Compound, Space group, Case, Method, Remark, Result
Ni substituting for Al at the Σ3 (111)[1-10] symmetric tilt grain boundary in CsCl-type RuAl, -, solute coverage 6.49 atoms/nm², PBEsol, the functionals differ on the solute's moment, magnetic moment of the Ni solute 0.00 μB
"In-Ga-Zn oxide (amorphous, 1:3:2 metal atomic ratio)", -, "Zn atom (neighbours O at 1.95, 1.97 and 2.01 Å; H at 1.72 Å; nearest metal Zn at 2.89 Å; 1.7 Å from the defect) at an O vacancy holding two H (charge 0; as two H on metals; the missing O was bonded to 1 Ga and 3 Zn; nearest metals Zn at 1.7 Å, Zn at 2.0 Å, Ga at 2.3 Å, Zn at 2.9 Å and Ga at 3.2 Å)", r²SCAN, such values missed their lab check; a learned potential made the glass, quadrupole coupling C_Q of ⁶⁷Zn -12.4 MHz; field-gradient asymmetry η 0.12
reaction H2* → 2 H* on Ru(10-15) precovered with 3.0 tmm per nm², -, "1.35 nm² cell, tmm: trimethylenemethane", r2SCAN+rVV10//rev-vdW-DF2, the same calculation in rev-vdW-DF2 missed its lab check on clean surfaces' barriers; the search may have missed a lower arrangement of the layer; no saddle was found on the path, "energy of the proposed path's top above the adsorbed reactant 0.04 eV; energy of the proposed path's top above the separately adsorbed products 0.68 eV; energy of the proposed path's top relative to the gas-phase reactant -0.39 eV; energy of the proposed path's top less that on the clean surface, both relative to the gas 0.30 eV"
"In-Ga-Zn oxide (amorphous, 2:1:2 metal atomic ratio)", -, O vacancy holding one H (charge +1), r²SCAN, "not checked against measurements; a learned potential made the glass; without the cell's charged background, about 0.2 eV higher per unit of positive charge; with the core hole its sign may differ; some sites include a lasting rearrangement of the glass", "initial-state O 1s binding-energy shift (averaged over the O within 4 Å of the defect, relative to the same atoms without it, mean over 21 sites) 0.11 eV; initial-state O 1s binding-energy shift (averaged over the O within 4 Å of the defect, relative to the same atoms without it, lowest of 21 sites) -0.07 eV; initial-state O 1s binding-energy shift (averaged over the O within 4 Å of the defect, relative to the same atoms without it, highest of 21 sites) 0.25 eV"
HiPr-amd adsorbed on Al/Cu-terminated η2-CuAl(001) (axes b < c < a), -, "HiPr-amd: N,N'-diisopropylacetamidine", rev-vdW-DF2, this method missed its lab check, "adsorption energy (negative if bound) -1.96 eV; formation energy (against CH4(g), NH3(g) and H2(g)) 4.73 eV"
4H-silicon carbide, -, "nearest-neighbor As_Si–Mg_Si pair, 4H polytype, charge -1, C1 symmetry, local vibrational mode: the 3rd highest of 5, mostly of atoms other than the defect's Mg, in a phonon gap", r²SCAN, the structure may be metastable in r2SCAN, share of the mode's kinetic energy (on a C 2.09 Å from the defect's Mg) 0.36; share of the mode's kinetic energy (on a C 2.07 Å from the defect's Mg) 0.17; share of the mode's kinetic energy (on the defect's Mg) 0.02
β-Ga2O3, C2/m, "Fe on Ga's site next to Ge on Ga's site, charge 0, spin 2, on the Ga site with 4 O at a mean 1.84 Å and the Ga site with 6 O at a mean 2.00 Å, about C1 symmetry, nucleus: O with 3 Ga at 1.85 to 2.06 Å and 1 Fe at 2.09 Å, 2.09 Å from the atom with the most spin, mean of 2 alike", HSE06, "the sign means little, as η is near 1", quadrupole coupling eQVzz/h of ¹⁷O 3.27 MHz; field-gradient asymmetry η 1
"CO adsorbed on (112)-oriented, Si-terminated tetragonal WSi2 after prior adsorption of 12.9 O atoms/nm²", -, simulation cell of 1.24 nm² in the surface plane, r2SCAN+rVV10//rev-vdW-DF2, the same calculation in rev-vdW-DF2 missed its lab check on clean surfaces; the surface itself rearranges; may include a further rebuilding of the surface, adsorption energy (negative if bound) -1.34 eV; change in adsorption energy from the clean surface (positive if weaker) -0.51 eV
a-InGaZnO4 (cooling rate 3 K/ps), -, O atom (of those within 4 Å) whose 1s level changes most at an O vacancy holding one H (charge +1), HSE06 on r2SCAN geometries, such values missed their lab check; a learned potential made the glass; some sites include a lasting rearrangement of the glass, size of the quadrupole coupling C_Q of ¹⁷O (mean over 24 sites) 3.88 MHz; size of the quadrupole coupling C_Q of ¹⁷O (lowest of 24 sites) 1.85 MHz; size of the quadrupole coupling C_Q of ¹⁷O (highest of 24 sites) 6.49 MHz; scatter (1σ) of the size of the quadrupole coupling C_Q of ¹⁷O (over 24 sites) 1.25 MHz; size of the quadrupole coupling C_Q of ¹⁷O (mean over the 4 sites where it's bonded to 1 In and 2 Ga) 4.98 MHz
InAlP2 in space group P-4m2 doped to 3.4×10²⁰ cm⁻³ with O on the P sublattice (1.56% of sites), -, "ordered alloy, periodically repeated neutral dopants, lattice constants fixed at the undoped r2SCAN values, no SOC", r²SCAN, not checked against measurements, computed mean energy of the second-lowest majority-spin impurity band in the gap (above the valence band edge) 1.90 eV; computed bottom of the second-lowest majority-spin impurity band in the gap (above the valence band edge) 1.81 eV; computed top of the second-lowest majority-spin impurity band in the gap (above the valence band edge) 2.08 eV; filling of the second-lowest majority-spin impurity band in the gap 0.0 %; share on O of the second-lowest majority-spin impurity band in the gap 4 %; share on O's neighbors of the second-lowest majority-spin impurity band in the gap 48 %
interstitial Ga near the interface of amorphous SiO2 on amorphous InGaZnO4 (model 2), -, "0.5 Å into the amorphous InGaZnO4 from interface 2, bonded to 5 O at charge +3, bonded to 1 In + 3 O at charge +1", TASK, one site in one model; the glass itself may hold the carrier; includes a wider rearrangement of the stack; the defect moves or rebonds away from this site; not converged with the cell's size; its depth differs with its charge; the same calculation in HSE06 missed its lab check, transition level above valence band of amorphous InGaZnO4 (+3/+1) 2.07 eV
amorphous SiO2 with 4.1 OH groups/nm², -, "C atom (in C6H14NSi; bonded to 3 H and Si; one of 2 alike) of the adsorbed product of the step O-H* + SiMe3(NC4H8) → O-SiMe2(NC4H8)* + CH4, surface concentration Γ = 0.69 nm⁻²", HSE06 ΔSCF on r2SCAN+rVV10 geometries, "not checked against measurements; one small patch, and a learned potential made the glass; the surface is metastable, as it has a lower form; the product may have lower forms", core-level C 1s binding-energy shift (relative to C bonded to 3 H and Si in gaseous SiMe3(NC4H8)) 0.35 eV
gallium nitride, -, "N_Ga defect, charge +3, Cs symmetry, local vibrational mode: the 3rd highest of 6", r²SCAN, -, isotope shift of the harmonic wavenumber (¹⁵N in place of ¹⁴N at the defect's N) -3.7 cm-1
the reaction Ti(CH3)Cl3* + H* → Ti(CH3)Cl2* + HCl* on Si/Ti-terminated C54-TiSi2(131) (axes a < b < c), -, -, r2SCAN+rVV10//rev-vdW-DF2, "the same calculation in rev-vdW-DF2 missed its lab check; the path's real top is probably higher; probably too high; only an estimate, as no saddle converged; a reactant or product has no intact minimum", activation barrier from the separately adsorbed reactants 2.18 eV
diamond cubic Si, Fd-3m, "K on Si's site, neutral, 1 unpaired electron, K relaxed off the site", HSE06, "from a small supercell, whose images affect the defect strongly; rough, as an atom is too loosely held to be harmonic", stretching force constant between K and Si (the nearest Si among the neighbors of K and of its starting site) 3.0 eV/Å²; stretching force constant between K and Si (the 2nd nearest Si among the neighbors of K and of its starting site) 3.3 eV/Å²; stretching force constant between K and Si (the 3rd to 4th nearest Si among the neighbors of K and of its starting site) 2.4 eV/Å²
"In-Ga-Zn oxide (amorphous, 2:1:3 metal atomic ratio)", -, "O atom (of a hydroxyl; neighbours Ga at 2.04 Å (which has 5 O), Zn at 2.17 Å (6 O), In at 2.36 Å (5 O); H at 0.972 Å; 0.97 Å from the defect) at interstitial H (charge +1; as a hydroxyl; nearest metals Ga at 2.5 Å, In at 2.5 Å, Ga at 2.8 Å, Zn at 2.9 Å and In at 2.9 Å)", LAK with a full core hole on r2SCAN geometries, such values missed their lab check; a learned potential made the glass, shift of the onset of the O K-edge absorption (relative to the same atom without the defect) 1.79 eV; shift of the centroid of the O K-edge absorption (relative to the same atom without the defect) 0.75 eV
reaction Ta((CH3)3CN)(N(CH3)2)(NH)* + H* → Ta((CH3)3CN)(NH)* + HN(CH3)2* on N-terminated ε-TaN(10-11), -, -, rev-vdW-DF2, "the saddle is only one stage's, and another may be higher; DFT didn't follow the whole path", Ta-N distance in the transition state (breaking bond) 3.50 Å; N-H distance in the transition state (forming bond) 1.03 Å; magnitude of the transition state's imaginary frequency (rigid slab) 151 cm-1; net Bader charge on the adsorbate in the transition state -0.55 e; zero-point correction to the forward barrier 0.08 eV
AlN(10-10) surface terminated by one NH2 per top-layer Al and one H per top-layer N, -, "reaction N-AlMe(OiPr)* + NH2 → N-Al(NH2)(OiPr)* + Me (ligand's substitution by a radical; following N-H* + AlMe2(OiPr) → N-AlMe(OiPr)* + CH4; the grafted Al is bonded to one N and one NH2 of the surface), 0.93 nm² slab cell", HSE06-D3(BJ)//r2SCAN+rVV10, not checked against measurements, activation barrier (from the adsorbed state) 1.27 eV; transition-state energy (relative to the separated reactants) 0.90 eV; reverse barrier (from the adsorbed products) 2.30 eV
amorphous In-Zn oxide (In:Zn = 1:2), -, "O atom (bonded to 1 In and 3 Zn; 2.92 Å from the defect) at an O vacancy holding one H (charge +1; as H on metal; the missing O was bonded to 4 Zn; nearest metals Zn at 1.9 Å, Zn at 1.9 Å, Zn at 2.0 Å, Zn at 2.5 Å and Zn at 3.5 Å)", r²SCAN, "such values missed their lab check; a learned potential made the glass; the sign means little, as η is near 1", quadrupole coupling C_Q of ¹⁷O -1.69 MHz; field-gradient asymmetry η 0.96
copper, No. 225, fully relaxed (111)[1-10] shear deformation, RPBE, not checked against measurements, engineering shear strain at the peak stress 12.2 %
(-111) face of monoclinic-phase HfO2 hydroxylated to 2.3 terminal and 2.3 bridging OH nm⁻² with 2.3 coadsorbed H2O nm⁻², -, "surface Hf atom (bonded to 6 O, and to Cl of the adsorbate; 1.9 Å below the adsorbate-free surface's top heavy atom; one of 2 alike) beside reacted SiCl4 (split into Cl3Si (on Hf and O) and Cl (with no bond to the surface)), surface concentration Γ = 0.76 nm⁻²", r2SCAN on r2SCAN+rVV10 geometries, other products may be lower, "Bader charge of Hf (ground state) 2.64 e; Bader charge of Hf (with the core hole, counting its charge) 2.77 e"
zincblende zinc sulfide, No. 216, "Ag_Zn defect, minimum-energy configuration at every charge state", r²SCAN, not checked against measurements, "lowest principal value of the elastic dipole (positive if it expands the crystal) (charge +1, Fermi level at the valence band top) 2.6 eV; middle principal value of the elastic dipole (positive if it expands the crystal) (charge +1, Fermi level at the valence band top) 2.6 eV; highest principal value of the elastic dipole (positive if it expands the crystal) (charge +1, Fermi level at the valence band top) 5.5 eV"
oxygen vacancy (V_O) in the vicinity of the HfO2/Ge(001) interface, -, "1.2 Å into the amorphous HfO2 from interface 1, the upper (001) face of Ge against HfO2, at a site bonded to 1 Ge + 1 Hf", HISS, one site in one model; one charge is only metastable; includes a wider rearrangement of the stack; the defect moves or rebonds away from this site; not converged with the cell's size; a lower structure may be missing; the same calculation in HSE06 missed its lab check, transition level above valence band of Ge (+2/+1) 3.37 eV; transition level above valence band of Ge (+2/0) 1.96 eV
Ge(100)-(2×1):H with one H bonded to each Ge of every dimer, -, "band of the antisymmetric C-H stretch of CH3 bonded to C (2 modes per cell) at the reacting site after the step Ge-H* + Hf(NEtMe)4 → Ge-NEtMe* + HfH(NEtMe)3, lateral cell size 1.3 nm²", rev-vdW-DF2, not checked against measurements; the product may have lower forms, "infrared intensity (per cell, field normal to the surface) 9.3 km/mol"
intermediate complex in the ligand exchange IrCl3 + SiH(CH3)3 → IrHCl2 + SiCl(CH3)3 in the gas phase, -, "triplet, whose only reacting bonds are the old Ir-Cl and the new Ir-H", r2SCAN-D4//ωB97X-D3(BJ), not checked against measurements; strong spin-orbit coupling is left out, enthalpy at 298 K relative to the separated reactants -145.7 kJ/mol
regular Si-Si bond with added H and Cl near the interface of nitrided SiO2 on Si(001), -, "1.2 Å deep in Si, measured from interface 1", HISS, one site in one model; shallow levels aren't counted, stable charge across the gap of Si 0.00 e
an adlayer of atomic P on Al/Cu-terminated θ-CuAl2(101), -, 1.41 nm² cell, rev-vdW-DF2, -, work function (0.7 per nm²) 4.58 eV; mean Bader charge per adsorbate (0.7 per nm²) -1.77 e; work function (2.1 per nm²) 4.53 eV; mean Bader charge per adsorbate (2.1 per nm²) -1.75 e; work function (4.3 per nm²) 4.48 eV; mean Bader charge per adsorbate (4.3 per nm²) -1.72 e
monoclinic zirconia, -, "nearest-neighbor Hf_Zr–O_i pair, charge +1, spin 1/2, about C1 symmetry, nucleus: O with 3 Zr at 2.07 to 2.15 Å and 1 O at 2.23 Å, 2.23 Å from the atom with the most spin", HSE06, this charge is never the stable one, isotropic ¹⁷O hyperfine coupling a -30.3 MHz; axial ¹⁷O hyperfine coupling b (A∥ = a + 2b) -30.1 MHz; quadrupole coupling eQVzz/h of ¹⁷O -1.90 MHz; field-gradient asymmetry η 0.49; net spin on the atom (in its Voronoi cell) 0.177 electrons; net s spin on the atom (in its PAW sphere) 0.005 electrons
reaction MoH2(cyclo[CCHCHCHCH])(Cp)* → MoH2(Cp)* + cyclo[CCHCHCHCH]* on Mo/Si-terminated tetragonal MoSi2(110), -, -, harmonic transition-state theory on optB88-vdW//rev-vdW-DF2, the same calculation in rev-vdW-DF2 missed its lab check on barriers, "log10 of the backward rate constant in s⁻¹ (300 °C, per site at unit coverages) 4.7"
oxygen vacancy near the interface between Al2O3 and As-terminated GaAs(001), -, "5.9 Å into the amorphous Al2O3 from interface 1, the upper As-terminated (001) face of GaAs against Al2O3, at a site bonded to 3 Al, Fermi level at the VBM of GaAs, against O2 molecules", HSE06, one site in one model; not checked against measurements, formation energy (charge 0) 6.27 eV
reaction SiN(C(CH3)(NCH3))(CH3)* → Me-amd* + Si* on Ni/Si-terminated NiSi(010) (axes b < a < c), -, "Me-amd: N,N'-dimethylacetamidinate", rev-vdW-DF2, -, N-Si distance in the transition state (breaking bond) 2.15 Å; magnitude of the transition state's imaginary frequency (rigid slab) 38 cm-1; net Bader charge on the adsorbate in the transition state -0.30 e; zero-point correction to the forward barrier -0.04 eV
"free-standing Hf0.5Zr0.5O2 slab (parent phase: tetragonal P42/nmc, orientation: (001), cation layers: 6)", -, "indexing cell: 3.6 × 3.6 × 5.2 Å, cation order: alternating Hf/Zr planes, biaxial strain: +1.5%, adsorbates: none", r2SCAN+rVV10, not checked against measurements; it may have no barrier to the lower form; only metastable, polar displacement of the cations relative to the anions in the film's middle (in-plane magnitude) 0.056 Å; polar displacement of the cations relative to the anions in the film's middle (out-of-plane magnitude) 0.000 Å